First-principles data

Within HSE06, a pair made of a fluorine-for-oxygen substitution and a silicon antisite on the hafnium site in hafnon (hafnium(IV) silicate) (charge 0, spin 1/2, about C1 symmetry, nucleus: O with 2 Si at 1.66 to 1.74 Å and 1 Hf at 2.35 Å, 1.74 Å from the atom with the most spin) is found to have a net p spin on the atom (in its PAW sphere) of 0.036 electrons.
An oxygen divacancy in monoclinic gallium sesquioxide (charge +1, spin 1/2, on the O site with 3 Ga at a mean 1.91 Å and the O site with 3 Ga at a mean 1.87 Å, about C1 symmetry, nucleus: O with 4 Ga at 1.91 to 2.08 Å, 4.23 Å from the atom with the most spin) was studied in HSE06 (remark: this charge is never the stable one), where its net p spin on the atom (in its PAW sphere) equals 0.016 electrons.
Within HSE06, a cobalt-for-titanium substitution in anatase titanium(IV) oxide [I4_1/amd, #141] (charge +1, spin 1, about Cs symmetry, nucleus: O with 1 Co at 1.77 Å and 2 Ti at 2.01 Å, 1.77 Å from the atom with the most spin) (remark: a lower, rearranged state exists) is found to have a net p spin on the atom (in its PAW sphere) of 0.107 electrons.
Within HSE06, a sulfur-for-oxygen substitution in ordered Hf0.5Zr0.5O2 [Pc, #7] (polar orthorhombic phase, Hf and Zr in alternate (001) planes, charge +3, spin 1/2, on the O site with 2 Hf and 1 Zr at a mean 2.11 Å, about C1 symmetry, nucleus: O with 2 Hf at 2.11 to 2.43 Å and 2 Zr at 2.24 to 2.27 Å, 2.54 Å from the atom with the most spin) (remark: this charge is never the stable one) is found to have a net p spin on the atom (in its PAW sphere) of 0.018 electrons.
Hf on Ge's site next to P on Ge's site in alpha-quartz GeO2 [P3121] (charge 0, spin 1/2, about C1 symmetry, nucleus: O with 2 Ge at 1.73 to 1.79 Å, 1.79 Å from the atom with the most spin, the lower in isotropic coupling's size of 2 such) was studied in HSE06 (remark: this charge is never the stable one), where its net p spin on the atom (in its PAW sphere) equals 0.097 electrons.
Interstitial Ag in α-Al2O3 [R-3c] (charge 0, spin 1/2, about C3 symmetry, nucleus: O with 4 Al at 1.86 to 1.99 Å, 3.39 Å from the atom with the most spin, mean of 3 alike) was studied in HSE06 (remark: this charge is never the stable one), where its net p spin on the atom (in its PAW sphere) equals 0.001 electrons.
A pair made of a niobium-for-hafnium substitution and fluorine in an interstitial position in monoclinic hafnium(IV) oxide (charge +1, spin 1/2, about C1 symmetry, nucleus: O with 3 Hf at 2.06 to 2.15 Å and 1 O at 2.23 Å, 2.23 Å from the atom with the most spin) was studied in HSE06, where its net p spin on the atom (in its PAW sphere) equals 0.165 electrons.
Mn on Sn's site in rutile SnO2 [P42/mnm] (charge 0, spin 3/2, about D2h symmetry, nucleus: O with 1 Mn at 1.96 Å and 2 Sn at 2.09 Å, 1.96 Å from the atom with the most spin, mean of 2 alike) was studied in HSE06, where its net p spin on the atom (in its PAW sphere) equals -0.025 electrons.
A pair made of a lithium-for-magnesium substitution and a nitrogen-for-oxygen substitution in magnesium monoxide (MgO) (charge -1, spin 1/2, about C4v symmetry, nucleus: O with 5 Mg at 2.04 to 2.08 Å and 1 Li at 2.17 Å, 3.03 Å from the atom with the most spin, mean of 4 alike) was studied in HSE06, where its net p spin on the atom (in its PAW sphere) equals 0.012 electrons.
Within HSE06, a pair made of a carbon-for-nitrogen substitution and a phosphorus-for-silicon substitution in sinoite (disilicon dinitride oxide) (charge -1, spin 1/2, about C1 symmetry, nucleus: N with 2 Si at 1.72 to 1.73 Å and 1 P at 1.74 Å, 1.74 Å from the atom with the most spin) (remark: this charge is never the stable one) is found to have a net p spin on the atom (in its PAW sphere) of 0.016 electrons.
Within HSE06, a pair made of a gallium-for-zirconium substitution and a scandium-for-zirconium substitution in baddeleyite (zirconium(IV) oxide) (charge -1, spin 1/2, about C1 symmetry, nucleus: O with 1 Ga at 2.11 Å, 1 Zr at 2.28 Å and 1 Sc at 2.29 Å, with the most spin) (remark: this charge is never the stable one) is found to have a net p spin on the atom (in its PAW sphere) of 0.712 electrons.
Hg on Ga's site in wurtzite GaN [P63mc] (charge +1, spin 1, about Cs symmetry, nucleus: N with 3 Ga at 1.91 to 1.95 Å and 1 Hg at 2.12 Å, 3.57 Å from the atom with the most spin, mean of 2 alike) was studied in HSE06, where its net p spin on the atom (in its PAW sphere) equals 0.116 electrons.